{"formula": "P21/c ZrO2 with 6.25% of the cations replaced by Ca and 12.5% by Nb", "case": "fully relaxed, single Zr26Nb4Ca2O64 SQS", "xc": "DFT-HSE06", "mean strain-clamped static permittivity, electronic plus ionic": 20.7, "minimum principal value of the static relative permittivity tensor at fixed strain": 16.9, "intermediate principal component of the static permittivity tensor (clamped)": 21.6, "largest eigenvalue of the static dielectric tensor at fixed strain": 23.7}
{"formula": "periodic (111) heterostructure of alternating B1-phase MgO and ZnO layers", "case": "repeat unit of 2 + 1 cation layers, cell fully relaxed in P-3m1, pseudocubic a, b, c from shortest to longest, fixed-cell monodomain response at 0 K", "xc": "DFT (LDA)", "remark": "not checked against measurements; r2SCAN+rVV10 misses the rise in permittivity seen in real (Be,Mg)O films", "Tr(ε_static)/3": 13.2, "out-of-plane static relative permittivity": 11.9, "static dielectric tensor component εaa": 13.2, "static dielectric constant along b": 13.2, "total (ionic + electronic) dielectric constant in the c direction": 13.2}